Calculations on BaNiF6 in R-3 with PBEsol yield a lowest optical-branch frequency at the BZ center (negative for an imaginary mode) of 67.17 cm⁻¹, a relative permittivity ε$_{r}$ (electronic contribution, averaged over directions) of 3.274 and a polarization-averaged long-wavelength refractive index of 1.809.
Calculations on CsZn4Bi3 in P4/mmm with HSE06 yield a formation energy of -0.1 eV per atom.